Calculated properties

formula; space group; system; functional; remark; result
neutral Mn atom interacting with a neutral La atom in vacuum; -; most stable electronic state found, E = 0 for the dissociated atoms; scalar-relativistic MP2; "not checked against measurements; far from CCSD(T), as second order isn't enough"; "pair potential V(r) at r = 1.2 Å 47.32 eV; pair potential V(r) at r = 1.3 Å 26.32 eV; pair potential V(r) at r = 1.4 Å 12.58 eV; pair potential V(r) at r = 1.5 Å 3.356 eV; pair potential V(r) at r = 1.6 Å -2.787 eV"
amorphous In-Ga-Zn oxide (In:Ga:Zn = 4:1:1); -; "Ga atom (bonded to 4 O; 3.38 Å from the defect) at interstitial H (charge -1; as H on metal; nearest metals In at 1.7 Å, In at 2.1 Å, In at 3.1 Å, Ga at 3.2 Å and Ga at 3.4 Å)"; DFT (r2SCAN); "not checked against measurements; a learned potential made the glass; usually not the lowest form at this charge; without the cell's charged background, about 0.2 eV higher per unit of positive charge; with the core hole its sign may differ"; "initial-state Ga 1s core-level shift (CLS) from the mean Ga binding energy in the defect-free film -0.14 eV; initial-state chemical shift of the Ga 1s XPS binding energy from the same atom's defect-free value -0.08 eV"
neutral Ag atom interacting with a neutral Te atom in vacuum; -; lowest-energy state found, classical scattering from the repulsive branch, as a function of c.m. collision energy; scalar-relativistic ωB97M-V; not checked against measurements; "momentum transfer cross-section σmt at a collision energy of 100 eV 5.39 Å²; momentum transfer cross-section σmt at a collision energy of 300 eV 3.56 Å²; momentum transfer cross-section σmt at a collision energy of 1000 eV 2.01 Å²; momentum transfer cross-section σmt at a collision energy of 3000 eV 1.09 Å²"
hydroxylated monoclinic HfO2(-111) with 2.3 × 10¹⁴ terminal and 2.3 × 10¹⁴ bridging OH cm⁻², after adsorbing 4.6 × 10¹⁴ HCl cm⁻²; -; removal of one surface atom as H2O(g), 1.31 nm² supercell; HSE06//r²SCAN+rVV10; "not checked against measurements; an upper bound"; energy required for removal at the least strongly held site found, any ligands being taken from the surface 1.27 eV
gaseous GaMe2(acac); -; acac: acetylacetonato; PBE0-D3(BJ); -; "dipole moment of the molecule, μ 2.93 D; energy of the highest-lying occupied molecular orbital -6.69 eV; calculated HOMO-LUMO separation 5.17 eV; ZPE 485.1 kJ mol⁻¹; S⦵(298 K) 485 J/(mol K); harmonic wavenumber of the strongest infrared band 1660 cm-1"
bare rutile TiO2(110); -; ordered monolayer of the phosphonic acid C8H19O3P (R-PO(OH)2 → RPO3H* + H*, R = octyl, H* on a surface anion), 1-molecule cell, 2.61 molecules/nm²; rev-vdW-DF2; "this kind of calculation missed its lab check; sensitive to the slab's thickness"; z_max(molecules) − z_max(uncoated surface), excluding H atoms 6.5 Å
Pt(111) with adsorbed PtO2; -; -; optB88-vdW//rev-vdW-DF2; the same calculation in rev-vdW-DF2 missed its lab check; "ΔE_ads (negative for stable adsorption) -2.96 eV; formation energy with Pt(s), H2O(g) and H2(g) as reference states 2.98 eV"
ZrRuSi; P-62m; r2SCAN structure; r²SCAN + spin-orbit coupling; -; "ρ₀λ product along a (constant mean free path approximation) 42.0 ×10⁻¹⁶ Ω m²; product of bulk resistivity and electron mean free path for current along c, with constant mean free path 6.70 ×10⁻¹⁶ Ω m²; resistivity scaling figure of merit ρλ (constant-λ approximation, from orientation-averaged σ) 15.2 ×10⁻¹⁶ Ω m²"